{"formula": "interstitial O near the interface of amorphous HfO2 on amorphous InGaZn4O7", "case": "2.4 Å into the amorphous HfO2 from interface 1, bonded to 3 Hf + 1 O at charge +2, bonded to 4 Hf at charge -2", "xc": "HISS", "remark": "one site in one model; one charge is only metastable; includes a wider rearrangement of the stack; the defect moves or rebonds away from this site; not converged with the cell's size; the same calculation in HSE06 missed its lab check", "thermodynamic transition level ε(0/-1) relative to the valence band maximum of amorphous InGaZn4O7 [eV]": 3.68}
{"formula": "solid Gd(C13H32N3Si2)(hmds)2 (C13H32N3Si2 has SMILES CC(C)N=C([N-]C(C)C)N([Si](C)(C)C)[Si](C)(C)C)", "case": "molecular crystal, space group P21/c, Z = 4 in the primitive cell, hypothetical structure based on the Ce analogue", "xc": "rev-vdW-DF2", "average Gd-N bond distance [Å]": 2.316, "shortest intermolecular carbon–hydrogen contact distance [Å]": 2.76, "shortest intermolecular H···H distance [Å]": 2.19, "shortest intermolecular C···C distance [Å]": 3.64}
{"formula": "In2O3 (amorphous)", "case": "O atom (neighbours In at 2.10 Å (which has 5 O), In at 2.26 Å (6 O), In at 2.27 Å (6 O), In at 2.35 Å (6 O)), sample 7, generated by quenching, no defect introduced, smeared by 1 eV, energy axis anchored to the peak position measured for ZnO", "xc": "r2SCAN with a full core hole", "remark": "such values missed their lab check; a learned potential made the glass", "O K-edge absorption onset at a cross section of 0.25 Mb [eV]": 531.36, "O K-edge XAS centroid (528–548 eV) [eV]": 538.05, "O K-edge XAS peak position (1st of 3 peaks) [eV]": 533.1, "O K-edge NEXAFS peak energy (2nd peak out of 3) [eV]": 535.7, "O K-edge XAS peak energy E_peak (3rd of 3) [eV]": 538.5}
{"formula": "O vacancy in amorphous Ga–Zn–O with a cation ratio Ga:Zn of 5:1", "case": "model 7 (174 atoms/cell)", "xc": "HSE06 + transition-state theory with r2SCAN prefactors", "remark": "a learned potential made the glass; not checked against measurements", "log10 D_0 (cm²/s), q = +2, 100–400 °C": -1.9}
{"formula": "HfZrO4 (HZO)", "sg": "Pc", "case": "complex formed by magnesium substituting for hafnium and a missing oxygen atom (MgHf–VO), on the O sublattice with 2 Hf and 1 Zr neighbours, average bond length 2.11 Å, total magnetization 1 μB for q = -1 and 0 μB for q = -2, in a metastable structure at q = -2", "xc": "HSE06 + one-dimensional multiphonon theory", "remark": "such values missed their lab check badly, and real capture can be far faster", "direct nonradiative multiphonon electron capture cross section at T = 300 K, initial charge state -1 [cm²]": 3.1e-16, "direct nonradiative multiphonon electron capture cross section at T = 150 K, initial charge state -1 [cm²]": 1e-16, "direct nonradiative multiphonon electron capture cross section at T = 450 K, initial charge state -1 [cm²]": 4.7e-16, "nonradiative electron capture coefficient at 300 K, direct multiphonon emission, for a center initially in charge state -1 [cm³/s]": 2.7e-09, "E_a of the electron capture cross section around 300 K, defect initially in charge state -1 [eV]": 0.03}
{"formula": "3-atom cobalt cluster on the α-cristobalite SiO2(101) surface functionalized with 4.9 NH2 groups per nm²", "case": "lowest-energy geometry found, no chemical reaction with the support", "xc": "PBEsol", "remark": "the same calculation in r2SCAN+rVV10 missed its lab check; the surface is metastable, as it has a lower form", "per-atom dissociation energy of the supported cluster into isolated adatoms [eV]": 0.54, "per-atom energy with the bulk metal as zero [eV]": 2.97, "energy released per atom on forming the adsorbed cluster from free gas-phase atoms (positive if exothermic) [eV]": 2.85}
{"formula": "oxygen vacancy with added fluorine near the interface between Si4O5N2 and (001) silicon", "case": "d_int = 0.6 Å (in Si, from interface #2)", "xc": "r²SCAN", "remark": "one site in one model; a nearby site is lower; a lower state of another sort isn't counted; not checked against measurements", "passivation energy E_pass vs. molecular F2 (E_F = E_v + E_g/2 of Si, exothermic if negative) [eV]": -3.64, "ΔE_rxn for passivation (HF in, 1/2 H2 out, E_F at Si midgap, neg. = exothermic) [eV]": -0.83}
{"formula": "wurtzite ZnO with Cd on 8.33% of the cation sites", "case": "(0001) film at +2% biaxial strain, one quasi-random Zn44Cd4O48 cell", "xc": "r2SCAN+rVV10", "remark": "this method missed its lab check", "ε_xx^∞ (x ⊥ c)": 4.63, "electronic dielectric constant along [0001]": 4.58}
{"formula": "amorphous phase of GeSe2", "case": "one Ne atom, most stable location in one simulation box, center-to-nearest-atom distance in undisturbed glass: 3.36 Å, shortest contact: Ne···Se 3.37 Å", "xc": "rev-vdW-DF2 on r2SCAN+rVV10 geometries", "remark": "not checked against measurements; a learned potential made the glass", "solution energy E_sol (gas-phase reference, negative = bound) [eV]": -0.08}
{"formula": "hydrolysis of the Sn–O bond in the SnO2 cluster model Sn(OH)3-OSn(OH)3 by H2O in aqueous solution", "case": "pure-water hydrolysis, 6 explicit water molecules added", "xc": "r2SCAN-D4/SMD//B3LYP-D4", "remark": "this method missed its lab check; includes the metal's uptake of water; the metal may hold too few waters; forms with a further bridge, which can be much lower, were left out", "relative Gibbs free energy of the Sn–O cleavage TS at 25 °C (separated reactants = 0) [kJ/mol]": -79.8, "ΔG(separated reactants → product complex) at 25 °C [kJ/mol]": -113.1}
{"formula": "bare monoclinic HfO2(-111)", "case": "surface Hf atom (bonded to 6 O, and to C of the adsorbate; 1.3 Å below the adsorbate-free surface's top heavy atom) beside intact adsorbed hexafluorobutadiene, coverage 0.76 per nm²", "xc": "PBEsol ΔSCF on r2SCAN+rVV10 geometries", "remark": "its lab check passed, but had no case like this; at best metastable, as a reacted form is lower; less sure for a transition metal in a compound", "Hf 4f7/2 binding energy shift relative to the substrate peak [eV]": -0.32}
{"formula": "polar orthorhombic ZrO2 (S.G. 29, Pca21), 1.56% O site vacancies, uncompensated", "case": "(001) film, in-plane strain 0% (biaxial), Zr32O63 cell, uniform P → −P with polar and spacer layers swapped", "xc": "r2SCAN+rVV10", "remark": "this method missed its lab check; real films switch at far lower fields", "E_c,int from the path's maximum slope, forward direction [MV/cm]": 10.9, "intrinsic coercive field from the maximum slope of the switching path, backward [MV/cm]": 9.0}
{"formula": "rhenium interstitial in amorphous Ta39Al14N47", "case": "starting positions at the largest voids, after relaxation, mean over sites", "xc": "PBEsol on r2SCAN geometries", "remark": "not checked against measurements; a learned potential made the glass", "E_sol (ref. bulk Re) [eV]": 2.08}
{"formula": "TaB2 (tantalum diboride)", "sg": "P6/mmm", "case": "migration of the tungsten interstitial", "xc": "PBEsol on r2SCAN geometries", "remark": "not checked against measurements", "barrier to migration parallel to the (001) plane [eV]": 2.04, "upper limit on the migration energy for diffusion in all three dimensions [eV]": 3.31, "transition-state solution energy of W, highest saddle, vs. elemental bulk W [eV]": 12.46, "energy of the true interstitial relative to the lowest-energy configuration, in which it occupies a host site [eV]": 0.71, "activation energy for migration as a true interstitial, with no stop on a host atom's site [eV]": 2.45}
{"formula": "the aqueous cleavage of the Si-Si bond of Si(OH)3-SiH2F (a cluster model of silicon) by F⁻", "case": "3 further explicit waters, etchant at 1 mol/L, associative path", "xc": "B3LYP-D4/C-PCM", "remark": "this method missed its lab check", "Gibbs free energy increase at 25 °C between the two points that define the ωB97M-V barrier [kJ/mol]": 69.0}
{"formula": "Mg-doped antipolar orthorhombic Pbca Hf0.5Zr0.5O2 with 3.12% Mg on the cation sites and 1.56% charge-compensating O vacancies on the O sites", "case": "on a (001) polar-phase template at +1% epitaxial strain, in its own energetically favored orientation, one Zr16Hf15MgO63 quasirandom configuration", "xc": "r2SCAN+rVV10", "remark": "not checked against measurements", "shortest pseudocubic lattice parameter [Å]": 4.981, "middle pseudocubic lattice parameter [Å]": 5.088, "longest pseudocubic lattice parameter [Å]": 5.294}
{"formula": "sapphire (alumina)", "case": "iridium substituting for aluminum (IrAl), charge -2, spin 1, about C3 symmetry, nucleus: O with 3 Al at 1.77 to 1.89 Å and 1 Ir at 2.13 Å, 2.13 Å from the atom with the most spin, mean of 3 alike", "xc": "HSE06", "remark": "this charge is never the stable one", "spin-up minus spin-down p occupation in the atom's PAW sphere [electrons]": 0.038}
{"formula": "PtAl2 (platinum dialuminide)", "sg": "Fm-3m", "case": "freestanding NW (wire axis ∥ [100], D = 0.82 nm), 18 atoms/cell, cell formula Al12Pt6", "xc": "RPBE on rescaled r2SCAN geometries", "remark": "not checked against measurements", "E − E_bulk per atom at 0 K [eV atom⁻¹]": 0.738, "energy relative to bulk, normalised to the nominal surface area (T = 0 K) [J m⁻²]": 1.37}
{"formula": "Si0.5Ge0.5(100) with OH on each dimer's Si and H on its Ge, alternating sides along the row", "case": "recoil ejection of GeH from the surface, outward momentum normal to the surface imparted to the entire GeH moiety, attached via 3 Ge–Si bonds with its Ge lying 2.14 Å beneath the topmost atom, 1.22 nm² simulation cell, 0 K", "xc": "r²SCAN", "remark": "not checked against measurements", "frozen-fragment dissociation energy for loss of neutral GeH [eV]": 6.26}
{"formula": "oxidative addition reaction Rh(Me-amd)(CO)2(g) + H2S(g) → RhH(Me-amd)(SH)(CO)2(g)", "case": "Me-amd: N,N'-dimethylacetamidinate", "xc": "transition-state theory with Eckart tunneling on PW6B95-D3(BJ)//ωB97X-D3(BJ)", "remark": "the same calculation in ωB97M-V missed its lab check on rates; may be far slower at low pressure", "log10(k_∞/cm³ molecule⁻¹ s⁻¹) at 100 °C": -24.2, "log10(k_∞/cm³ molecule⁻¹ s⁻¹) at 200 °C": -22.0, "log10(k_∞/cm³ molecule⁻¹ s⁻¹) at 300 °C": -20.5, "log10(k_∞/cm³ molecule⁻¹ s⁻¹) at 400 °C": -19.4}
{"formula": "SiO2 layer on the 4H-SiC(11-20) surface", "case": "Si atom (bonded to 4 C at 1.87 to 1.95 Å; 3.0 Å from the defect's centre; 3.8 Å into the 4H-SiC from the interface) at a Si vacancy (charge -1; spin moment 1 μB; 2.2 Å into the 4H-SiC from the interface) in a stack", "xc": "HSE06", "remark": "one small model of the interface; includes a wider rearrangement of the stack; atoms move off their sites", "ground-state intrinsic atomic orbital charge q_IAO of Si [e]": 1.04}
{"formula": "2H-MoTe2 (P63/mmc) with Hf on 4.17% of the Mo sites (5.4×10²⁰ cm⁻³)", "case": "bulk layered crystal, periodic array of neutral dopants, at the undoped r2SCAN+rVV10 lattice, site symmetry mm2, no spin-orbit coupling", "xc": "r2SCAN on r2SCAN+rVV10 geometries", "remark": "not checked against measurements; another form is close in energy, and other methods may prefer it; its carriers are neither clearly free nor bound; the valence band edge is ill-defined", "doping-induced valence-band-edge shift ΔE_v for the lowest split component (minority spin) [eV]": -0.316, "minority-spin spectral weight of the lowest level of the split valence band edge [%]": 15, "shift due to doping of the second-lowest minority-spin level arising from the splitting of the valence band maximum (VBM) [eV]": 0.019, "minority-spin spectral weight of the second-lowest level of the split valence band edge [%]": 28, "shift on doping of the third-lowest level into which the valence band edge splits, minority spin [eV]": 0.233, "share of the valence band edge spectral weight carried by its third-lowest sublevel, minority spin [%]": 48}
{"formula": "ScAl", "sg": "Pm-3m", "case": "freestanding NW (wire axis ∥ [110], D = 1.36 nm), 36 atoms/cell, cell formula Al18Sc18", "xc": "r²SCAN", "bond deficit of the ideal cut normalised to the bulk bond count (r_cut = 3.51 Å) [%]": 22, "proportion of under-coordinated atoms in the unrelaxed, as-cut geometry [%]": 67}
{"formula": "Al4Sb3As", "sg": "P-43m", "case": "copper substituting for aluminum (CuAl), ordered alloy", "xc": "r2SCAN+rVV10", "d_NN(Cu–As) at q = -1 [Å]": 2.40, "displacement of Cu from the lattice site in charge state -1 [Å]": 0.09}